Simulation summary

Crystal & Symmetry & Case & Method & Remark & Result \\
\hline
monoclinic HgZn₃S₄ & Cm & at 2 GPa & DFT-PBEsol & - & calculated VBM–CBM gap 1.21 eV \\
C15 ZrCo2 & Fd-3m & +0.8% uniaxial strain along [001] & DFT-PBEsol & - & N(E) within ~0.2 eV of EF 1.240 states/eV per atom; Drude ħω_p (rms average over x, y and z) 3.864 eV; in-plane Drude plasma frequency 3.856 eV; c-axis Drude plasma frequency 3.879 eV; mean ρ0 × λ over crystal directions 8.323 10⁻¹⁶ Ω m²; basal-plane ρλ 8.365 10⁻¹⁶ Ω m² \\
orthorhombic Au₂AgCu & Cmmm & - & DFT-PBEsol & - & calculated VBM–CBM gap 0.00 eV \\
monoclinic BiSbV₂O₈ & P2 & - & SevenNet-0+D3(BJ) (machine-learned potential) & - & transverse sound velocity vt of the polycrystalline aggregate 1.832 km s⁻¹; Debye temperature from elastic constants 242.3 K \\
CsScS2 & P-3m1 & - & DFT (r2SCAN) & without LO-TO splitting & ω_max(Γ) 323 cm^-1 \\
tetragonal CaLa₂SiN & P4/mmm & - & DFT-PBEsol & - & cell volume per atom 23.3 Å3/atom \\
monoclinic Li₂CdTi₆C₃ & Cm & - & DFT (r2SCAN) & - & total magnetic moment per atom 0.12 Bohr magnetons per atom \\
rhombohedral CdHg₂S₂Se & R3m & - & DFT (r2SCAN) & without LO-TO splitting & ω_max(Γ) 280 cm^-1 \\